Simulation summary

Formula; Symmetry; Case; Functional; Remark; Result
ordered YIn0.5Ga0.5Al2; P4/mmm, No. 123; -; MACE-MPA-0 (machine-learned potential); -; excess enthalpy over a mechanical mixture of P4/mmm YGaAl2 and P4/mmm YInAl2 2.230 meV atom⁻¹
PtCaSi; P2_13, No. 198; gallium at the silicon position (Ga(Si)), 1 in 16; mBEEF; -; density of states within about 0.4 eV of the Fermi energy 0.282 states/eV per atom
Cu6Pt5; P1, No. 1; neutral platinum vacancy (V(Pt)) (site 2 of 5), 33-atom cell, Pt-rich; r2SCAN meta-GGA; -; formation energy 1.3 eV
Na2KPO3S; Cm, No. 8; selenium at the sulfur position (Se(S)), 1 in 4; HSE06 hybrid DFT; -; "cell parameter a 7.803 Å; lattice parameter b 8.038 Å; unit-cell edge length c 5.500 Å; mean dopant–nearest-neighbour distance 2.236 Å; relative change in mean atomic volume 1.572 %"
Fe3O4; I41/amd; Ru substituting for Fe (6-fold site), 1 in 12; DFT (PBEsol); -; "density of states within about 0.4 eV of the Fermi energy 0.952 states/eV per atom; electron spin polarization in an energy window around E_F -33.93 %; net μ_spin per cell 45.77 μ_B; largest local magnetic moment (spin contribution) 3.683 μ_B"
MnPd9Ga2; P4/mmm; -; r2SCAN meta-GGA; not the ground state; "density of states within about 0.4 eV of the Fermi energy 0.734 states/eV per atom; electron spin polarization in an energy window around E_F -1.44 %; largest local magnetic moment (spin contribution) 4.188 μ_B"
TaTi2NaO6; R-3, No. 148; -; DFT (PBEsol); -; E_f -2.7 eV atom⁻¹
In3PdCa3Ge2; P31m, No. 157; arsenic at the germanium position (As(Ge)), 1 in 6; r2SCAN meta-GGA; doubtful: the k-mesh, or the interpolation on it, may be too coarse; density of states within about 0.4 eV of the Fermi energy 0.254 states/eV per atom
WV3; P4/mmm, No. 123; niobium at the tungsten position (Nb(W)), 1 in 8; HSE06 hybrid DFT; -; substitutional energy 0.5 eV
PtPd2Nb2; Cmcm, No. 63; -; r2SCAN meta-GGA; -; "crystal density 12.35 g/cm3; mean NN distance 2.777 Å; cell parameter a 3.995 Å; lattice parameter b 20.04 Å; unit-cell edge length c 3.989 Å; mean nearest-neighbour (NN) distance of platinum for a coordination number of 12 2.826 Å"
V3Mo2Ru; P4/mmm; (110) surface, 6.4 Å film; PET-OMat-S (machine-learned potential); -; surface energy per unit area 2.7 J m⁻²
Ga5AuLa; P4/mmm, No. 123; -; DFT (PBEsol); -; density of states within about 0.4 eV of the Fermi energy 0.398 states/eV per atom
PdAg2F4; -; (010)-oriented film, about 9 Å thick (on the ordered crystal's own axes), with Br for the outermost F; HSE06 hybrid DFT; -; E_vac − E_CBM 4.0 eV
AlCo4Ti5; P4/mmm, No. 123; -; DFT (PBEsol); -; "cell parameter a 2.877 Å; unit-cell edge length c 16.16 Å; crystal density 6.236 g/cm3; mean NN distance 2.561 Å; minimum distance between any two atoms 2.491 Å"
Ge5Si(110) slab; C2/m, No. 12; 7.6 Å film, hydrogen-capped; DFT-LDA; -; calculated lowest direct bandgap 1.744 eV
L12 AgPt3; Pm-3m, No. 221; -; r²SCAN+D3(BJ); -; density of states within about 0.4 eV of the Fermi energy 0.798 states/eV per atom
InZr4C2S(11-20) slab; P-6m2, No. 187; 6.7 Å film; HISS; -; density of states within about 0.2 eV of the Fermi energy 0.380 states/eV per atom
ordered Ca2Mg0.5Cd0.5PAs; Cm, No. 8; -; DFT (PBEsol); -; E_f -1.0 eV atom⁻¹
Nb5Ge; Cmmm, No. 65; -; SevenNet-l3i5 (machine-learned potential); doubtful: it relaxed to a cell whose proportions differ from the given one's by over 8%; average volume per atom 18 A^3/atom
SrN6; Fddd, No. 70; -; LAK; -; "calculated largest gap near E_F 4.199 eV; calculated highest occupied to lowest unoccupied eigenvalue gap 4.199 eV"
Sn2Pb2MgS5; R3m, No. 160; phosphorus at the sulfur position (P(S)) (site 3 of 5), 1 in 15; r²SCAN+rVV10; -; substitutional energy 1.8 eV
PdTl2Br4; P4/mmm, No. 123; neutral bromine vacancy (V(Br)), 28-atom cell; HSE06 hybrid DFT; doubtful; calculated largest gap near E_F 1.554 eV
Zn2HgSSe2(010) slab; Cm, No. 8; 8.0 Å film; HSE06 hybrid DFT; -; "mean NN distance 2.381 Å; slab thickness between the outermost nuclei 6.668 Å; minimum distance between any two atoms 2.271 Å"
HfPtSi; Pnma; -; HSE06 hybrid DFT; -; calculated highest occupied to lowest unoccupied eigenvalue gap 0.000 eV